DFT results

Calculations on rhombohedral strontium cobaltite (space group #166) with r²SCAN+U yield a calculated bandgap energy of 0.0 eV.